Simulation summary

When the aqueous oxidation of the Si-H bond of Si(GeH3)2(OH)-H (a cluster model of SiGe) by HO2⁻ (3 further explicit waters, etchant at 1 mol/L, multistep oxidation) is calculated with ωB97M-V/SMD//B3LYP-D4 (remark: this method missed its lab check; probably too high, as this functional overestimates saddles with a long O-O bond), the Gibbs energy of the second transition state relative to the separated reactants (H-O forms, Si-H breaks, O-O breaks and H transfer, 25 °C) is 55.6 kJ/mol.